DFT results

Task: estimate the DFT-r2SCAN result for orthorhombic Ba4Rh3Cu (No. 25).
Answer: mean Bader basin volume (Ba) 30.6 Å³, mean Bader basin volume (Rh) 31.3 Å³ and mean Bader basin volume (Cu) 25.6 Å³

Task: estimate the r2SCAN+U+rVV10 result for monoclinic KMnVBr6 (No. 15).
Answer: hole mass (along b) 4.0 m_e and hole mass (at 3° from the normal to the bc plane) 6.8 m_e

Task: estimate the DFT-r2SCAN result for tetragonal CuNiIO6 (No. 102).
Answer: quadrupole coupling size (Ni) 2.44 MHz, highest NQR line (Ni) 1.25 MHz, field gradient Vzz (I) -2.73 ×10²¹ V/m², field gradient's asymmetry (I) 0.13, quadrupole coupling size (I) 45.4 MHz and highest NQR line (I) 13.6 MHz

Task: estimate the r2SCAN shifted to the HSE06 gap result for CaCeN2 (R-3m).
Answer: refractive index at long wavelengths 2.74, electronic permittivity 7.50, refractive index at 589 nm 3.15, birefringence at long wavelengths 0.257, birefringence at 589 nm 0.405 and onset of direct absorption at 1 per μm 2.47 eV

Task: estimate the DFT-HSE06 result for monoclinic Cu2HgI3Br (No. 8).
Answer: theoretical least direct gap 1.69 eV, theoretical band gap with spin-orbit coupling 1.51 eV and theoretical least direct gap with spin-orbit coupling 1.51 eV

Q: What does DFT-r2SCAN give for B2 LuHg?
A: The colour CIELAB (L*) is 77, the colour CIELAB (a*) is 1, the colour CIELAB (b*) is -3 and the colour CIELAB (C*) is 3.

Q: What does DFT-r2SCAN give for tetragonal Y2Cu2Al (No. 127)?
A: The permittivity at 633 nm (ε1) is -4.8 and the permittivity at 633 nm (ε2) is 16.

Q: What does r2SCAN+rVV10 shifted to the HSE06 gap give for triclinic C2H9N9O (No. 2)?
A: The refractive index at long wavelengths is 1.68, the electronic permittivity is 2.83, the refractive index at 589 nm is 1.71, the birefringence at long wavelengths is 0.172, the birefringence at 589 nm is 0.186 and the Abbe number is 45.

Q: What does DFT-r2SCAN give for SrSn(SO4)2 (P-3)?
A: The electrons per atom (filled shells, O 2p) is 4.9 and the band centre from the valence band top (filled shells, O 2p) is -3.50 eV.

Task: estimate the DFT-r2SCAN result for monoclinic Ni5As (No. 12).
Answer: formation energy -0.1 eV per atom

Task: estimate the DFT-r2SCAN result for Y4PdPS2 (P2/m).
Answer: absorption of a small sphere in water (400 to 700 nm) 18 μm²/μm³ and absorption of a small sphere in water (700 to 1350 nm) 13 μm²/μm³

Task: estimate the DFT-r2SCAN result for trigonal CaMg2RuH8 (No. 164).
Answer: mean Bader charge (Ca) 1.56 e, mean Bader charge (Mg) 1.68 e, mean Bader charge (Ru) -0.34 e and mean Bader charge (H) -0.57 e